First-principles data

[r²SCAN on HSE06 geometries] zinc-blende GaAs (F-43m), Au on Ga's site, charge 0, spin 1, about C3v symmetry, nucleus: As with 3 Ga at 2.42 to 2.43 Å and 1 Au at 2.47 Å, 2.47 Å from the atom with the most spin (remark: the ground state is unsure; sensitive to the k-mesh; rough, as it's sensitive to the k-mesh): ⁷⁵As NQCC = -51.6 MHz